First-principles data

* ScIn2Cu3O6 (C2/m), (010) surface, 4.9 Å film: PW91 (remark: doubtful: it includes the strain energy of another functional's geometry) surface formation energy 0.99 J/m2
* InAlSb2 (R3m), (11-20) surface, 9.0 Å film: MACE-MPA-0 (machine-learned potential) surface formation energy 0.43 J/m2
* (010)-oriented Zn₃MgO₄ surface (Cm), film 4.9 angstroms in thickness: DFT (PBEsol) surface formation energy 1.18 J/m2
* Mg4SeTe3 (Cm), (010) surface, 6.8 Å film: DFT-LDA (remark: doubtful: it includes the strain energy of another functional's geometry) surface formation energy 0.46 J/m2
* (001)-oriented ZrHf₂C₃ surface (Immm), film 4.9 angstroms in thickness: r2SCAN meta-GGA (remark: doubtful: it includes the strain energy of another functional's geometry) surface formation energy 4.04 J/m2
* (100)-oriented monoclinic gallium sesquioxide surface, film 11.8 angstroms in thickness: DFT-LDA surface formation energy 0.75 J/m2
* (010)-oriented ditantalum pentoxide surface (Cmmm), film 19.7 angstroms in thickness: LAK (remark: doubtful: it includes the strain energy of another functional's geometry) surface formation energy 0.80 J/m2
* (110)-oriented TlMoCs₂F₆ surface (Fm-3m), film 6.8 angstroms in thickness: r2SCAN meta-GGA surface formation energy 0.20 J/m2
* (100)-oriented PtZrSi₂ surface (Pmn2₁), film 8.1 angstroms in thickness: DFT (PBEsol) (remark: doubtful: it includes the strain energy of another functional's geometry) surface formation energy 1.37 J/m2
* (110)-oriented PdCo₂Mn surface (P4mm), film 7.8 angstroms in thickness: r2SCAN meta-GGA (remark: doubtful: it includes the strain energy of another functional's geometry) surface formation energy 1.90 J/m2
* (001)-oriented tellurium surface (Pm-3m), film 12.8 angstroms in thickness: DFT (PBEsol) (remark: doubtful: it includes the strain energy of another functional's geometry) surface formation energy 0.31 J/m2
* (11-20)-oriented hexagonal trilithium phosphide surface, film 8.5 angstroms in thickness: r2SCAN meta-GGA (remark: doubtful: it includes the strain energy of another functional's geometry) surface formation energy 0.75 J/m2
* (111)-oriented palladium surface (Fm-3m), film 6.8 angstroms in thickness: DFT (PBE) surface formation energy 1.37 J/m2; vs experimental value: Pd (fcc, Fm-3m): mean surface energy 2.1 J/m²
* TiMo (Cmmm), (100) surface, 7.9 Å film: DFT (PBE) surface formation energy 2.39 J/m2
* TiS (P-6m2), (11-20) surface, 9.7 Å film: DFT (PBEsol) surface formation energy 2.01 J/m2
* Sc4AlN5 (Immm), (010) surface, 6.7 Å film: DFT (PBE) (remark: doubtful: it includes the strain energy of another functional's geometry) surface formation energy 1.10 J/m2
* (001)-oriented FeB-type zirconium monosilicide surface, film 5.3 angstroms in thickness: WC (remark: doubtful: it includes the strain energy of another functional's geometry) surface formation energy 2.49 J/m2
* (010)-oriented NiPtTi₂Si₂ surface (P2₁/m), film 7.4 angstroms in thickness: DFT (PBE) (remark: doubtful: it includes the strain energy of another functional's geometry) surface formation energy 2.37 J/m2
* (100)-oriented Co₈Nb₃ surface (C2/m), film 8.0 angstroms in thickness: SevenNet-0 (machine-learned potential) surface formation energy 2.22 J/m2
* (010)-oriented ScYN₂ surface (C2/m), film 5.0 angstroms in thickness: RPBE (remark: doubtful: it includes the strain energy of another functional's geometry) surface formation energy 2.49 J/m2
* Cu2As (P4/nmm), (100) surface, 7.5 Å film: r2SCAN meta-GGA surface formation energy 0.94 J/m2
* (010)-oriented TiZrHfN₃ surface (Imm2), film 4.4 angstroms in thickness: DFT (PBEsol) surface formation energy 1.62 J/m2
* (010)-oriented Ti₂Hf surface (C2/m), film 9.2 angstroms in thickness: PET-OMat-S (machine-learned potential) surface formation energy 1.75 J/m2
* (010)-oriented Nb₂TaCN₂ surface (Immm), film 8.8 angstroms in thickness: PET-OMat-S (machine-learned potential) surface formation energy 1.05 J/m2